TiFeNi2 (space group I4/mmm) by PET-OMat-S (machine-learned potential) -> wavenumber of the lowest-lying optical phonon at the Brillouin zone centre (negative if imaginary) 177.5 cm⁻¹
Cs2SeI6 (space group Fm-3m) by optB88-vdW -> wavenumber of the lowest-lying optical phonon at the Brillouin zone centre (negative if imaginary) 18.71 cm⁻¹
Ga6PtCa (space group P4/mmm) by PET-OMAD-S (machine-learned potential) -> wavenumber of the lowest-lying optical phonon at the Brillouin zone centre (negative if imaginary) 52.86 cm⁻¹
CrWSc (space group Imma) by MACE-MPA-0 (machine-learned potential) -> wavenumber of the lowest-lying optical phonon at the Brillouin zone centre (negative if imaginary) -36.93 cm⁻¹
NiPdFeCo (space group P2/m) by GGA-PBEsol -> wavenumber of the lowest-lying optical phonon at the Brillouin zone centre (negative if imaginary) 93.48 cm⁻¹
IrZrLiSi (space group F-43m) by GGA-PBEsol -> wavenumber of the lowest-lying optical phonon at the Brillouin zone centre (negative if imaginary) 192.4 cm⁻¹, orientationally averaged electronic relative permittivity εr,∞ 16.48, zero-frequency electronic refractive index (directional average) 4.059, refractive index difference ne − no 0.000
Sn3SeTe2 (space group P-3m1), -0.5% uniaxial deformation along [0001] by GGA-PBEsol -> wavenumber of the lowest-lying optical phonon at the Brillouin zone centre (negative if imaginary) 27.06 cm⁻¹
Ge2SeTe (space group Cm) by rev-vdW-DF2 -> wavenumber of the lowest-lying optical phonon at the Brillouin zone centre (negative if imaginary) 55.26 cm⁻¹, onset energy of strong light absorption (abs. coeff. 10/μm) 1.054 eV, reflectivity at 589 nm 58.23 %, refractive index at 589 nm 5.085, extinction coefficient at 589 nm 3.416, refractive index at 193 nm 0.881
CdCaPH (space group P6_3mc) by MACE-MPA-0 (machine-learned potential) -> wavenumber of the lowest-lying optical phonon at the Brillouin zone centre (negative if imaginary) 66.22 cm⁻¹
BiSnAu (space group R-3m) by rVV10 -> wavenumber of the lowest-lying optical phonon at the Brillouin zone centre (negative if imaginary) 32.62 cm⁻¹
Al4Au2Pd (space group R-3m) by SevenNet-l3i5 (machine-learned potential) -> wavenumber of the lowest-lying optical phonon at the Brillouin zone centre (negative if imaginary) 53.55 cm⁻¹
C3H9ISn (space group P2_1/m), at a pressure of 4.5 GPa by rVV10 (remark: doubtful: the cells may differ in a second way, such as a distortion that only some of them made, so their differences needn't come from the stated change) -> wavenumber of the lowest-lying optical phonon at the Brillouin zone centre (negative if imaginary) -153.1 cm⁻¹